DFT results

the reaction MoCp2Cl2(g) + 6 HCHO(g) → Mo(s) + 5 C2H2(g) + 6 CO(g) + 5 H2(g) + 2 HCl(g) by ωB97M(2) with measured sublimation enthalpies (remark: the same calculation in ωB97M-V missed its lab check) => ΔH_298K for the reaction 10.54 eV